Calculated properties

[SevenNet-l3i5 (machine-learned potential)] tetragonal ScAg2O4 in I41/a, tetragonal (remark: without LO-TO splitting): highest zone-center phonon = 533 cm⁻¹
[r2SCANh] cubic HfCrRuAl in F-43m, cubic, biaxially strained by +2.4% in the (111) plane, cell otherwise fixed: largest spin moment on one atom = 3.488 μB